Calculated properties

| formula | case | functional | remark | result |
|---|---|---|---|---|
| a-InGaZnO4 (low density, 5.24 g/cc) | 24 Zn atoms, quenched structure 8, no defects | DFT-r2SCAN | not checked against measurements; a learned potential made the glass | average initial-state chemical shift in Zn 1s binding energy for the 22 sites that are 4-fold coordinated by oxygen, referenced to the mean over all zinc sites -0.04 eV |
| bare Ru(0001) | band of the C-H stretch of CH bonded to two C and Ru (the higher in wavenumber of 2 such; 3 modes per cell) at the reacting site after the step aniline → NHPh* + H* (aniline dissociates at a bond to H), 1.0 nm² cell | r2SCAN+rVV10 | not checked against measurements; the product may have lower forms | IR band intensity per simulation cell (electric field along the surface normal) 1.0 km/mol |
| SiH2 adsorbed on amorphous Al2O3 with 7.2 OH per nm² | coverage 0.90 per nm², intact | ωB97M-V//r2SCAN+rVV10 | not checked against measurements; one small patch, and a learned potential made the glass; the surface is metastable, as it has a lower form; at best metastable, as a reacted form is lower in r2SCAN+rVV10; a bond of the surface opens | energy of adsorption, negative when adsorption is favorable -2.06 eV |
| antipolar orthorhombic (Pbca) ZrO2 | clamped to the polar phase's (111) plane at -2% biaxial strain, in its own lowest orientation | DFT-PBEsol | not checked against measurements | film energy relative to the polar orthorhombic phase (Pca2_1) film -17.1 meV per formula unit |